Simulation summary

PtSe2, sheet, +2.4% uniaxial strain in its plane, at right angles to a shortest lattice vector, other dimensions held by PBE -> hole mass (harmonic mean over directions) 0.696 m_e, energy relative to the unstrained cell 4.797 meV/atom, uniaxial stress, positive in tension 1.679 N/m
TiSiC$_{2}$ (P3m1), +3% biaxial strain parallel to (0001) by LDA -> hole mass (harmonic mean over directions) 5.459 m_e
silver copper oxide AgCu$_{7}$O$_{4}$ (C2/m), +1.5% biaxial strain parallel to (001) by PBE (remark: doubtful) -> hole mass (harmonic mean over directions) 2.062 m_e
HfSi4C5 (I-4m2) by GFN1-xTB (tight binding) (remark: doubtful) -> hole mass (harmonic mean over directions) 1.701 m_e
ordered Ge$_{0.5}$Si$_{0.5}$O$_{2}$ (P2$_{1}$) by PBEsol (remark: doubtful) -> hole mass (harmonic mean over directions) 2.713 m_e
WMo$_{3}$S$_{6}$Se$_{2}$ (Cm) by PBE+D3(BJ) -> hole mass (harmonic mean over directions) 0.759 m_e
hafnium titanium oxide Hf$_{2}$TiO$_{6}$ (Immm) by mBJ (remark: doubtful) -> hole mass (harmonic mean over directions) 0.750 m_e
c-ZrO$_{2}$ by PBE -> hole mass (harmonic mean over directions) 0.711 m_e
magnesium zirconium nitride Mg$_{4}$ZrN$_{4}$ (P$\bar{4}$3m) by TPSS -> hole mass (harmonic mean over directions) 1.226 m_e
HfSi$_{3}$O$_{8}$ (P2), under biaxial strain of +1.5% in the (001) plane, other dimensions fixed by PBE (remark: doubtful) -> hole mass (harmonic mean over directions) 2.023 m_e, energy relative to the unstrained cell 6.832 meV/atom
hafnium zirconium titanium oxide HfZr$_{2}$TiO$_{8}$ (Pm) by GLLB-SC -> hole mass (harmonic mean over directions) 4.077 m_e
antifluorite Mg$_{2}$Pb, under an applied pressure of 4 GPa by mBJ (remark: doubtful: the gap is so narrow that the bands may be inverted) -> hole mass (harmonic mean over directions) 0.127 m_e [measured: Mg2Pb (Fm-3m) at ambient pressure: hole mass = 0.35 m_e]
Pb$_{8}$S$_{2}$Se$_{5}$Te (Pm) by r2SCAN (remark: doubtful) -> hole mass (harmonic mean over directions) 0.139 m_e
wurtzite ZnO by WC -> hole mass (harmonic mean over directions) 0.399 m_e [measured: hole mass = 0.59 m_e (wurtzite)]
ZrTe$_{2}$O$_{8}$ (P$\bar{3}$m1) by PBE+D3(BJ) (remark: doubtful) -> hole mass (harmonic mean over directions) 3.649 m_e
Ruddlesden–Popper K$_{2}$La$_{2}$Ti$_{3}$O$_{10}$, under biaxial strain of +1.6% in the (110) plane, other dimensions fixed by PBE -> hole mass (harmonic mean over directions) 1.948 m_e, energy relative to the unstrained cell 4.162 meV/atom, mean in-plane stress, positive in tension 3.199 GPa
Tl2LiSbI6 (Fm-3m, no. 225), constrained to the Cs2LiSbI6 lattice by PBEsol -> hole mass (harmonic mean over directions) 1.324 m_e
defect chalcopyrite CdGa2Se4 (I-4) by PBE -> hole mass (harmonic mean over directions) 0.322 m_e
potassium tantalum niobium oxide K$_{2}$TaNbO$_{6}$ (Fm$\bar{3}$m) by PBEsol (remark: doubtful) -> hole mass (harmonic mean over directions) 1.450 m_e
GeTeO$_{4}$ (Cmmm), under an applied pressure of 10 GPa by PBEsol (remark: doubtful: the gap is so narrow that the bands may be inverted) -> hole mass (harmonic mean over directions) 0.566 m_e
gallium aluminum oxide GaAlO$_{3}$ (R3m), -2% biaxial strain parallel to (0001) by PBE+D4 -> hole mass (harmonic mean over directions) 0.843 m_e, energy relative to the unstrained cell 13.32 meV/atom, mean in-plane stress, positive in tension -11.04 GPa
SnWO5 (Cc), -2% uniaxial strain along [010] by TPSS (remark: doubtful) -> hole mass (harmonic mean over directions) 7.887 m_e
WMoSe$_{2}$Te$_{2}$ (P$\bar{6}$m2), -0.75% biaxial strain parallel to (0001) by rSCAN -> hole mass (harmonic mean over directions) 0.642 m_e
KLaZr2O6 (Pmm2) by vdW-DF-cx (remark: doubtful) -> hole mass (harmonic mean over directions) 2.027 m_e